Computed values

- Cu (Fm-3m), Al-Ti pair (Al on Cu's site and Ti on Cu's site), 108-site supercell: PBEsol on rescaled r2SCAN geometries (remark: not checked against measurements; only an order of magnitude, with no vibrational entropy) log₁₀ Keq for the pairing reaction X + Y ⇌ XY at 100 °C (dilute limit, concentrations normalized per host atom) 1.6, log₁₀ Keq for the pairing reaction X + Y ⇌ XY at 400 °C (dilute limit, concentrations normalized per host atom) 1.5
- Al (No. 225), substitutional-interstitial Mo-N pair (Mo on the Al site), 108-atom host supercell: r²SCAN (remark: not checked against measurements; the interaction reaches far, so further shells and periodic images may matter; may not be converged with the k-mesh; only an order of magnitude, with no vibrational entropy) log₁₀ Keq for the pairing reaction X + Y ⇌ XY at 100 °C (dilute limit, concentrations normalized per host atom) 2.6, log₁₀ Keq for the pairing reaction X + Y ⇌ XY at 400 °C (dilute limit, concentrations normalized per host atom) 1.9